We ran MACE-MPA-0 (machine-learned potential) on SbNiO3 (R-3c) (remark: doubtful: it relaxed to a cell whose proportions differ from the given one's by over 8%) and found that its VRH shear modulus G is 55.17 GPa, its Young's modulus (Voigt–Reuss–Hill average) is 146.8 GPa, its elastic tensor component C11 is 270.3 GPa, its elastic tensor component C12 is 168.9 GPa, its elastic tensor component C13 is 88.40 GPa and its elastic tensor component C33 is 159.6 GPa. We ran SevenNet-0 (machine-learned potential) on scandium niobate (Cmmm, no. 65) and found that its VRH shear modulus G is 75.66 GPa, its Young's modulus (Voigt–Reuss–Hill average) is 198.8 GPa, its Poisson's ratio (Voigt–Reuss–Hill average) is 0.314, its isotropic aggregate VP is 7.843 km s⁻¹, its transverse sound velocity vt of the polycrystalline aggregate is 4.088 km s⁻¹ and its Debye temperature from elastic constants is 589.3 K.